DFT results

Q: What does DD-PBE0 give for O_i in a-In-Ga-Zn-O (In:Ga:Zn = 2:1:1) (at a site where it rests at charge 0 as a peroxide ion, with O bonded to Zn at 2.09 Å, Zn at 2.13 Å, In at 2.36 Å, and O bonded to Ga at 1.95 Å, Zn at 2.08 Å, In at 2.36 Å) (remark: a learned potential made the glass; not checked against measurements, and a related check on crystals missed; a single hole may be bound too weakly; one site in one model; includes a lasting rearrangement of the glass)?
A: The correlation energy U is -1.11 eV.

Q: What does TASK give for an O vacancy near the interface of Al2O3 on GaN(0001) (3.1 Å into the amorphous Al2O3 from interface 1, the Ga face, (0001), of GaN against Al2O3, at a site bonded to 3 Al) (remark: one site in one model; not converged with the cell's size; a lower structure may be missing; the same calculation in HSE06 missed its lab check)?
A: The U_eff (q = +1) is -0.62 eV.

Q: What does r2SCAN give for a peroxide-type STH defect (q = +2) in a-InGaZnO (In/Ga/Zn = 1/1/2) (in a few-Å radius around a VBM O site, initial first shell: 4 Zn at 1.93, 1.97, 1.98, 2.04 Å) (remark: a learned potential made the glass; not checked against measurements, and a related check on crystals missed; a single hole may be bound too weakly; one site in one model; the holes would rather be in the valence band)?
A: The correlation energy U is -0.19 eV.

Q: What does HSE06 (relaxed in HSE06) give for substitutional N on the O site in amorphous In-Zn-O (In:Zn = 1:3) (at an O site with original bond lengths of 1.98, 2.03 and 2.04 Å (Zn–O) and 2.06 Å (In–O)) (remark: a learned potential made the glass; not checked against measurements, and a related check on crystals missed; one site in one model)?
A: The correlation energy U is -0.09 eV.

Task: estimate the DD-PBE0 result for the self-trapped-hole peroxide state (q = +2) in amorphous Ga2O3 (on atoms up to a few Å from a valence-band-edge O atom initially bound to Ga (1.84 Å), Ga (1.92 Å) and Ga (2.11 Å)) (remark: a learned potential made the glass; not checked against measurements, and a related check on crystals missed; a single hole may be bound too weakly; one site in one model; a lower form of another sort isn't counted).
Answer: correlation energy U -1.01 eV

Task: estimate the r2SCAN result for near-interface oxygen vacancy in a-HfO2/a-InGaZn4O7 (0.9 Å from interface 2 in a-InGaZn4O7, coordinated by 1 Hf, 1 In and 2 Zn) (remark: one site in one model; a nearby site is lower; a lower state of another sort isn't counted; not converged with the cell's size; a lower structure may be missing; the same calculation in HSE06 missed its lab check).
Answer: U_eff (q = +1) 0.31 eV

Q: What does r2SCAN give for O interstitial in amorphous In-Ga-O (In:Ga = 1:2) (at a site where it rests at charge 0 as a peroxide ion, with O bonded to Ga at 1.90 Å, Ga at 1.97 Å, and O bonded to In at 2.15 Å, In at 2.26 Å) (remark: a learned potential made the glass; not checked against measurements, and a related check on crystals missed; a single hole may be bound too weakly; one site in one model)?
A: The correlation energy U is -0.08 eV.

Q: What does HISS give for an N vacancy near the interface of SiO2 on Si3N4 (3.1 Å into the amorphous Si3N4 from interface 1, at a site bonded to 3 Si) (remark: one site in one model; the same calculation in HSE06 missed its lab check)?
A: The U_eff (q = +2) is -0.22 eV, the U_eff (q = +1) is 1.64 eV and the U_eff (q = 0) is 0.96 eV.

Q: What does r2SCAN give for an O vacancy near the interface of HfO2/SiO2 on Si(001) (2.2 Å into the amorphous SiO2 from interface 4, the lower (001) face of Si against SiO2, at a site bonded to 2 Si) (remark: one site in one model; a nearby site is lower; a lower state of another sort isn't counted; the same calculation in HSE06 missed its lab check)?
A: The U_eff (q = +1) is 0.37 eV.

Task: estimate the DD-PBE0 result for nitrogen substituting for oxygen in amorphous indium gallium zinc oxide (In:Ga:Zn = 2:3:1) (O site with Ga–O = 1.98 Å and In–O = 2.14, 2.20, 2.28 Å before defect formation) (remark: a learned potential made the glass; not checked against measurements, and a related check on crystals missed; a single hole may be bound too weakly; one site in one model).
Answer: correlation energy U -1.25 eV

Task: estimate the r2SCAN result for substitutional N on the O site in amorphous Ga-Zn-O (Ga:Zn = 2:1) (O site, d(Ga–O) = 1.89, 1.93, 1.96 Å in the defect-free cell) (remark: a learned potential made the glass; not checked against measurements, and a related check on crystals missed; a single hole may be bound too weakly; one site in one model; includes a lasting rearrangement of the glass).
Answer: correlation energy U -0.12 eV

Task: estimate the HSE06 result for the hydrogen interstitial (H_i) in the vicinity of the interface between HfO2/SiO2 and Si0.5Ge0.5(001) coherently strained to silicon (6.7 Å into the Si0.5Ge0.5 from interface 1, the upper (001) face of Si0.5Ge0.5 against SiO2, bonded to 1 Ge + 1 Si at charge +1, bonded to 1 Si at charge -1) (remark: one site in one model; includes a wider rearrangement of the stack; its depth differs with its charge; this method missed its lab check).
Answer: U_eff (q = 0) -0.58 eV

Q: What does TASK give for a Si vacancy near the interface of SiO2 on 4H-SiC(11-20) (interface 2, 3.8 Å deep in SiC (4H polytype), site with C coordination number 4) (remark: one site in one model; the same calculation in HSE06 missed its lab check)?
A: The U_eff (q = -2) is 0.62 eV and the U_eff (q = -3) is 0.56 eV.

Task: estimate the r2SCAN result for a peroxide-type STH defect (q = +2) in a-InGaZnO (In/Ga/Zn = 2/1/2) (on atoms within a few Å of an O site at the top of the valence band, originally bonded to Zn at 1.91 Å, Zn at 1.95 Å, In at 2.04 Å, Zn at 2.22 Å) (remark: a learned potential made the glass; not checked against measurements, and a related check on crystals missed; a single hole may be bound too weakly; one site in one model; the holes would rather be in the valence band).
Answer: correlation energy U 0.28 eV

Q: What does r2SCAN give for nitrogen substituting for oxygen in amorphous InGaZnO4 (O site with Ga–O = 1.91 Å and In–O = 2.14, 2.26, 2.33 Å before defect formation) (remark: a learned potential made the glass; not checked against measurements, and a related check on crystals missed; a single hole may be bound too weakly; one site in one model; the holes would rather be in the valence band)?
A: The correlation energy U is 0.81 eV.

Q: What does TASK give for near-interface oxygen vacancy in a-Al2O3/a-SiO2 (a-Al2O3 side, 1.2 Å from interface 1, site with 3 Al nearest neighbors) (remark: one site in one model; a nearby site is lower; a lower state of another sort isn't counted; includes a wider rearrangement of the stack; a lower structure may be missing; the same calculation in HSE06 missed its lab check)?
A: The U_eff (q = +1) is -1.22 eV.

Q: What does TASK give for interstitial O near the a-HfO2/a-SiO2 interface (in amorphous SiO2, 0.7 Å from interface 2, coordinated by 1 Hf and 1 Si in charge state 0 and by 2 Hf and 1 Si in charge state -2) (remark: one site in one model; the defect moves or rebonds away from this site; its depth differs with its charge; the same calculation in HSE06 missed its lab check)?
A: The U_eff (q = -1) is -0.59 eV.

Q: What does HSE06 give for interstitial O in amorphous In-Ga-Zn oxide (In:Ga:Zn = 10:1:1) (at a site where it rests at charge 0 as a peroxide ion, with O bonded to In at 2.09 Å, In at 2.24 Å, and O bonded to Zn at 2.06 Å, In at 2.14 Å) (remark: a learned potential made the glass; not checked against measurements, and a related check on crystals missed; a single hole may be bound too weakly; one site in one model; a lower form of another sort isn't counted)?
A: The correlation energy U is -1.02 eV.

Q: What does HSE06 give for interstitial O in amorphous In-Ga oxide (In:Ga = 2:1) (at a site where it rests at charge 0 as a peroxide ion, with O bonded to Ga at 2.07 Å, In at 2.31 Å, In at 2.55 Å, and O bonded to In at 2.14 Å, In at 2.19 Å) (remark: a learned potential made the glass; not checked against measurements, and a related check on crystals missed; a single hole may be bound too weakly; one site in one model)?
A: The correlation energy U is -1.14 eV.

Task: estimate the HSE06 (relaxed in HSE06) result for N on O's site in amorphous Ga-Zn oxide (Ga:Zn = 1:2) (at an O site originally bonded to Ga at 1.87 Å, Zn at 1.99 Å, Zn at 2.20 Å, Zn at 2.21 Å) (remark: a learned potential made the glass; not checked against measurements, and a related check on crystals missed; one site in one model).
Answer: correlation energy U 0.69 eV

Task: estimate the r2SCAN result for interstitial H near the a-HfO2/a-In2O3 interface (site in a-HfO2 at 0.5 Å from interface no. 2, bound to 1 O in the +1 state and to 2 In in the -1 state) (remark: one site in one model; its depth differs with its charge; the same calculation in HSE06 missed its lab check).
Answer: U_eff (q = 0) -3.71 eV

Q: What does TASK give for an N vacancy near the interface of SiO2 on the polar faces of GaN (1.3 Å into the GaN from interface 1, the Ga face, (0001), of GaN against SiO2, at a site bonded to 4 Ga) (remark: one site in one model; the defect moves or rebonds away from this site; includes a wider rearrangement of the stack; the same calculation in HSE06 missed its lab check)?
A: The U_eff (q = 0) is 0.65 eV, the U_eff (q = -1) is 0.96 eV and the U_eff (q = -2) is 0.03 eV.

Task: estimate the HSE06 (relaxed in HSE06) result for interstitial O in amorphous In-Ga oxide (In:Ga = 3:1) (at a site where it rests at charge 0 as a peroxide ion, with O bonded to In at 2.12 Å, In at 2.13 Å, In at 2.63 Å, and O bonded to In at 2.16 Å, In at 2.41 Å, In at 2.54 Å) (remark: a learned potential made the glass; not checked against measurements, and a related check on crystals missed; one site in one model).
Answer: correlation energy U -0.97 eV

Task: estimate the HSE06 (relaxed in HSE06) result for interstitial O in amorphous In-Ga-Zn oxide (In:Ga:Zn = 1:3:6) (at a site where it rests at charge 0 as a peroxide ion, with O bonded to Ga at 1.88 Å, Zn at 2.04 Å, and O bonded to Ga at 1.99 Å, Zn at 2.00 Å) (remark: a learned potential made the glass; not checked against measurements, and a related check on crystals missed; one site in one model; a lower form of another sort isn't counted).
Answer: correlation energy U -1.08 eV